Simulation summary

| Crystal | Symmetry | Method | Remark | Result |
|---|---|---|---|---|
| Ba2CaBi2 | Cmc21 | r2SCAN+rVV10 | - | average partial charge on barium by Bader partitioning 1.28 e; average partial charge on calcium by Bader partitioning 1.34 e; average partial charge on bismuth by Bader partitioning -1.95 e |
| MnRbCsF₆ | F4̄3m | r2SCAN+U | - | DOS effective mass md* of the conduction band 6.0 m₀; electron effective density of states (Nc) at 300 K 3.7e+20 cm⁻³; energy of the next same-spin conduction band above the lowest conduction band 0.08 eV; E_CBM(opposite spin) − E_CBM 0.69 eV; hole effective mass 10 m₀; m*_DOS,h 10 m₀ |
| Ho6BiO12 | R-3 | DFT-r2SCAN | 4f levels left out | calculated fundamental gap including spin–orbit effects 0.00 eV |
| CaP₃ | C2/m | DFT-HSE06 | - | calculated bandgap energy 0.67 eV |
| Ir2PdZn8 | Immm | DFT-r2SCAN | metallic, and in good metals electrons carry most of the heat | ratio of bulk modulus to shear modulus 4.21; longitudinal wave velocity 4.15 km s⁻¹; speed of sound (transverse waves) 1.76 km s⁻¹; vm 1.99 km s⁻¹; Debye temperature 244 K; minimum lattice contribution to the thermal conductivity 0.72 W m⁻¹ K⁻¹ |
| InZn₂Pt₉ | P4/mmm | DFT-r2SCAN | - | reflectivity (450 nm) 61 %; reflectivity (550 nm) 71 %; reflectivity (633 nm) 61 %; reflectivity (650 nm) 59 % |
| Ca3Mn2W2O12 | P1 | r2SCAN+U | - | effective hole mass along a direction 21° from the a axis 2.9 m₀; hole mass 12° off the c-axis 6.3 m₀; hole effective mass at 21° from the normal to the ac plane 18 m₀ |
| Zr₄CN₃ | R3̄m | DFT-r2SCAN | metallic, and in good metals electrons carry most of the heat | electronic thermal conductivity from the Wiedemann–Franz law at 300 K 43 W m⁻¹ K⁻¹; ratio of bulk modulus to shear modulus 1.53; longitudinal wave velocity 8.20 km s⁻¹; speed of sound (transverse waves) 4.85 km s⁻¹; vm 5.37 km s⁻¹; Debye temperature 692 K; minimum lattice contribution to the thermal conductivity 1.9 W m⁻¹ K⁻¹ |
| FeEuTeO₆ | P3̄1c | r2SCAN+U | - | magnitude of the Eu spin magnetic moment with spin-orbit coupling 6.00 μB; magnitude of the Fe spin magnetic moment with spin-orbit coupling 3.99 μB; net spin moment with SOC 10.98 μB per formula unit |
| V₄FeCuO₁₂ | C2 | r2SCAN+U | - | nearest-neighbour bond length d(V–O) 1.64 Å; nearest-neighbour bond length d(Fe–O) 1.97 Å; nearest-neighbour bond length d(Cu–O) 2.00 Å |
| Ga₈AgPd₂ | C2/m | DFT-r2SCAN | - | nearest-neighbour bond length d(Pd–Ga) 2.46 Å; nearest-neighbour Ga–Ga distance 2.62 Å; nearest-neighbour bond length d(Ag–Ga) 2.71 Å |
| ZnCo₂Mo | P4/mmm | DFT-r2SCAN | - | ħω_p 4.99 eV; Fermi velocity vF (rms) 5.10 ×10⁵ m/s; ρλ 10.4 ×10⁻¹⁶ Ω m²; lowest plasma frequency ωp 3.69 eV; maximum plasma frequency 5.53 eV; ρλ product along the best axis 8.35 ×10⁻¹⁶ Ω m² |